We ran PBE0-D3(BJ)//ωB97X-D3(BJ) on the gas-phase ion-pair formation e⁻ + tBuSH → CH3C(CH2)(CH3)SH⁺ (rearranged) + H⁻ + e⁻ (parent molecule: tert-butanethiol) (remark: not checked against measurements) and found that its thermochemical threshold energy at 0 K is 9.67 eV.
When a vacancy of Ga next to interstitial H in InGaZnO4 (P2/m) (with its cations ordered, net spin 1 μB at charge +1 and 0 μB at charge 0) is calculated with HSE (remark: one charge is never the lowest (negative U); the carrier changes its orbital on the way; from an extrapolated curve; such barriers missed their lab check, and real ones can be far lower), the classical capture barrier from the configuration-coordinate curves (hole capture at charge 0) is 0.00 eV.
When the aqueous cleavage of the Ge-H bond of GeH(GeH3)2-H (a cluster model of germanium) by acid hydrolysis with H3O⁺ (3 further explicit waters, etchant at 1 mol/L, direct path with no adduct) is calculated with PBE0-D3(BJ)/SMD//B3LYP-D4 (remark: this method missed its lab check), the Gibbs energy of the reactant complex relative to the separated reactants (25 °C) is 27.2 kJ/mol, the Gibbs energy of the transition state relative to the separated reactants (Ge-O forms, Ge-H breaks and 2 H transfers, 25 °C) is 136.7 kJ/mol and the Gibbs energy of the product complex relative to the separated reactants (25 °C) is 32.2 kJ/mol.
We ran HSE06 (relaxed in HSE06) on interstitial H in amorphous In-Ga-Zn oxide (In:Ga:Zn = 1:3:6) (154-atom sample no. 4, Fermi level at the conduction band minimum, against ½H2) (remark: a learned potential made the glass; the activation energy is too high, to judge by measurements) and found that its lowest formation energy plus long-range migration barrier (charge +1) is 0.47 eV.